At the HSE06 at r²SCAN's lattice level, the N–P complex (N_O–P_Si) in hafnon (hafnium silicate) (charge -2, Cs symmetry, local vibrational mode: the 3rd highest of 3, in a phonon gap) (remark: its lab check passed, but had no case like this) shows a harmonic vibrational frequency of 781 cm^-1. At the ωB97M-V//ωB97X-D3(BJ) level, the gas-phase protolysis SiH3N(CH3)2 + HCOOH → SiH2(N(CH3)2)(OCHO) + H2 shows a ΔrH(298 K) of -101.3 kJ mol⁻¹, a reaction free energy ΔG at 100 °C and 1 bar of -81.7 kJ mol⁻¹, a reaction free energy ΔG at 200 °C and 1 bar of -76.5 kJ mol⁻¹, a reaction free energy ΔG at 300 °C and 1 bar of -71.6 kJ mol⁻¹ and a reaction free energy ΔG at 400 °C and 1 bar of -67.0 kJ mol⁻¹. At the RPBE//r²SCAN+rVV10 level, dicarbonyl(methylcyclopentadienyl)(nitrosyl)molybdenum adsorbed on TiN(111) covered by a complete O layer continuing the N sublattice, with H on one third of the O atoms (in-plane cell area 0.93 nm²) (remark: not checked against measurements) shows an E_ads of the molecule (negative = bound) of 0.11 eV. According to PBE0-D3(BJ)/SMD//B3LYP-D4, the aqueous oxidation of the Si-Si bond of Si(SiH3)3-SiH3 (a cluster model of silicon) by peracetic acid (3 further explicit waters, etchant at 1 mol/L, one-step oxidation) (remark: this method missed its lab check) has a largest free energy barrier at 25 °C measured from the reactants or any preceding minimum of 96.6 kJ mol⁻¹ and a base-10 logarithm of the per-bond Eyring rate in s⁻¹ at 25 °C and an etchant concentration of 1 mol L⁻¹ of -4.1. At the transition-state theory on HSE06-D3(BJ)//r²SCAN+rVV10 level, the etch step (*O)2SiF2 + NH3(g) → (*O)SiF2(NH2) + *OH (NH3 breaking the Si-O back bond; once the site has reacted with 1 HF) on α-cristobalite SiO2(101) surface with 4.9 single silanols/nm² (A_cell = 1.63 nm²) (remark: r2SCAN+rVV10 missed its lab check on barriers) shows a log base 10 of the number of barrier crossings per second per open site from the gas at 250 °C and 1 Torr of -5.6, a log base 10 of the number of barrier crossings per second per open site from the gas at 600 °C and 1 Torr of -2.5, a common logarithm of the rate coefficient in s⁻¹ for crossing the barrier from the adsorbed state at 25 °C of -11.4, a common logarithm of the rate coefficient in s⁻¹ for crossing the barrier from the adsorbed state at 250 °C of -1.4 and a common logarithm of the rate coefficient in s⁻¹ for crossing the barrier from the adsorbed state at 600 °C of 3.9. According to r²SCAN+rVV10, the reaction O-AlCl2* + H2O → O-AlCl(OH)* + HCl (co-reactant's ligand exchange; following O-H* + AlCl3 → O-AlCl2* + HCl; the grafted Al is bonded to one O and one OH of the surface) on non-crystalline InGaZnO4 with 6.9 surface OH per nm² (in-plane supercell area 1.16 nm²) (remark: one patch of a glass that a learned potential made) has a d(Al-O) of the new bond, product of 1.70 Å. According to PBE0-D3(BJ)/SMD//B3LYP-D4 with 12 explicit outer waters, the aqueous equilibrium [In(H2O)6]³⁺ ⇌ [In(OH)(H2O)5]²⁺ + H⁺ (remark: the same calculation in ωB97M-V/SMD missed its lab check; the method's mean absolute error on like measurements is 2.2 log units) has a dissociation constant (pKa, 25 °C) of 2.3. At the PBEsol (partly with r²SCAN force constants) + T-matrix and Boltzmann transport level, a Ca dopant on an Al site (Ca_Al) in alpha-alumina (space group R-3c) (charge state -1, free-carrier scattering neglected, defect concentration 1 × 10²⁰ cm⁻³, directionally averaged) (remark: the same calculation in r2SCAN missed its lab check on dopants that give free carriers; the defect's scattering is probably a little low) shows a κ_lat at 300 K with the defect modeled as a pure force-constant perturbation of 30.4 W m-1 K-1. At the r²SCAN on r²SCAN+rVV10 geometries level, one Ar atom in amorphous SiO2 with one OH group per six Si atoms (Si36O75H6 model) (remark: not checked against measurements; the glass is a bond-switching model) shows a permeation energy barrier ΔE_perm (top of the easiest pathway through the glass, with the free gas as zero), median value for 5 cells of 1.15 eV and a median migration energy Em of 5 model cells (deepest site to the peak of the lowest-barrier path across the glass) of 1.21 eV. At the RPA@PBEsol//r²SCAN+rVV10 level, MoF6 adsorbed on fluorinated monoclinic HfO2(-111), with 18.3 F per nm² (coverage 0.76 per nm², intact) (remark: not checked against measurements; the surface is metastable, as it has a lower form; a bond of the surface opens) shows an energy of adsorption, negative when adsorption is favorable of -0.44 eV. At the PBE0-D3(BJ)//ωB97X-D3(BJ) level, the gas-phase dissociative ionization e⁻ + Ru(iPrCp)2 → Ru(iPrCp)⁺ + iPrCp + 2 e⁻ (remark: not checked against measurements) shows a thermochemical threshold at 0 K of 11.38 eV. According to ωB97M-V//ωB97X-D3(BJ), gaseous MoCl(NCMe)2 (name: bis(acetonitrile)chloromolybdenum) has a molybdenum 4d content of the orbital vacated by vertical electron removal of 51 %, a molybdenum 5s content of the orbital vacated by vertical electron removal of 36 % and a root-mean-square radius of the orbital emptied on vertical ionisation of 1.7 Å. According to RPBE//rev-vdW-DF2, AlHCl on Al-terminated Al3Ta(110) (remark: the same calculation in rev-vdW-DF2 missed its lab check) has an E_f relative to Al(s) and HCl(g) of -1.31 eV. According to r²SCAN+rVV10, the reaction SiH3* → SiH2* + H* (decomposition of an adsorbed fragment; the group's H moves to a surface Si atom that is two bonds from its site) at two neighbouring top atoms (Si-SiH3 and bare Si) on otherwise H-covered 4H-SiC(0001) (0.98 nm² cell) has a TS distance between the H and Si atoms that become bonded of 1.76 Å, a R(Si-H) in the transition-state geometry, bond broken of 1.83 Å and a lower bound on the imaginary frequency of the transition state of 1001 cm^-1. At the one-shot HSE06 on r²SCAN+rVV10 orbitals and geometries level, the 6-cation-layer unsupported (112) slab of anatase TiO2 (space group I41/amd) (29 Å² surface cell, 1 × (one O swapped for 2 F) on each of the top and bottom faces) (remark: this method missed its lab check; the k-mesh can miss a band edge) shows an E_vac − E_VBM(bulk) averaged over both surfaces of 9.48 eV. According to r²SCAN+rVV10, interstitial F at the coincidence interface of Pnma NiSi(010) with two sheets of graphene (1 solute atom/1.13 nm², supercell matching 4:21 surface cells, rotation θ = 12.6°, ε(graphene) = 2.4%, 1%) (remark: not checked against measurements; an idealized interface, with no sites tried inside the graphene) has a free-surface segregation energy from an interstitial site in bulk NiSi (negative if bound), solute on the NiSi fracture surface of -5.17 eV. At the r²SCAN-D4//ωB97X-D3(BJ) level, gaseous NiPr (name: isopropylnitrene) (remark: not checked against measurements) shows an IE_v of 10.19 eV, an adiabatic ionisation potential (AIP) for forming the rearranged cation of 6.32 eV, a vertical first electron affinity of 0.15 eV and an E(neutral) − E(anion) at the anion's equilibrium geometry of 0.36 eV. At the harmonic transition-state theory on r²SCAN+rVV10//rev-vdW-DF2 level, the reaction O2* → 2 O* on Ru(0001) precovered with 2.9 tmm per nm² (1.02 nm² cell, tmm: trimethylenemethane) (remark: the same calculation in rev-vdW-DF2 missed its lab check on clean surfaces' barriers; any barrier to entering the layer is left out; no saddle, as the path falls straight to the products) shows a log10 of the reactive sticking coefficient at 300 °C, neglecting site blocking by the layer of 0.0. At the r²SCAN+rVV10 level, a wurtzite AlN (0001) slab model (space group P63mc, 7 cation layers, no substrate) (2×2 in-plane supercell, A = 33 Å², 3 OH⁻ added to the positive termination and an equal number of H⁺ to the negative one) (remark: not checked against measurements) shows a projection of the mid-slab polar displacement onto its bulk direction, normalized by the bulk magnitude of 104 %, a magnitude of the cation off-centring relative to the anions, parallel to the surface, at the centre of the film of 0.000 Å and a polar displacement of cations relative to anions at the film center, toward the positive surface of 0.612 Å. At the HSE06 level, a Sn dopant on a La site (Sn_La) in A-type lanthanum oxide (global-minimum configuration found for each charge state) (remark: not checked against measurements) shows a lowest of the three principal elastic dipole components, charge +1, Fermi level pinned to the VBM (positive = lattice dilation) of -5.6 eV, a middle eigenvalue of the elastic dipole tensor, charge state +1, EF at the valence band maximum (positive for lattice expansion) of -5.5 eV and a P1 in the +1 charge state for EF = Ev (elastic dipole principal values ordered P1 ≥ P2 ≥ P3, positive for dilatation of the crystal) of 2.2 eV. According to r2SCAN, cobalt-doped HfO2 in the polar Pca2_1 phase, Co on 9.38% of cation sites with compensating V_O on 4.69% of O sites (zero external stress, single Hf29Co3O61 SQS cell, lowest-lying free (unconstrained) switching path found, 32-f.u. cell) (remark: not checked against measurements) has an activation barrier for ferroelectric switching of 18.7 meV per formula unit. At the ωB97X-D3(BJ) level, gaseous SbCl2(NCO) (name: dichloro(isocyanato)antimony) shows a Sb–Cl distance (center to ligand) of 2.326 Å, a R_Sb–N of 2.005 Å, a θ(Cl–Sb–Cl) of 96 deg and a Cl–Sb–N angle of 97 deg. According to RPBE//rev-vdW-DF2, Co(0001) with an adlayer of F atoms (slab cell with a surface area of 0.85 nm²) (remark: not checked against measurements) has an integral formation energy per adsorbate at 1.2 nm⁻², referred to gaseous F2 of -2.81 eV, an integral formation energy per adsorbate at 4.7 nm⁻², referred to gaseous F2 of -2.84 eV, an integral formation energy per adsorbate at 7.1 nm⁻², referred to gaseous F2 of -2.82 eV, an integral formation energy per adsorbate at 9.4 nm⁻², referred to gaseous F2 of -2.76 eV, an integral formation energy per adsorbate at 11.8 nm⁻², referred to gaseous F2 of -2.67 eV and an integral formation energy per adsorbate at 14.1 nm⁻², referred to gaseous F2 of -2.56 eV. At the harmonic transition-state theory on r²SCAN+rVV10//rev-vdW-DF2 level, the reaction C2H4* → 2 CH2* on Si-terminated tetragonal MoSi2(112) (remark: the same calculation in rev-vdW-DF2 missed its lab check on barriers) shows a log10 of the forward rate constant in s⁻¹ at 200 °C of -3.9, a log10 of the forward rate constant in s⁻¹ at 300 °C of -0.8, a log10 of the forward rate constant in s⁻¹ at 400 °C of 1.3, a log10 of the reverse rate constant in s⁻¹ at 300 °C, per site at unit coverages of -0.6 and a log10 of the reactive sticking coefficient at 300 °C of -5.1.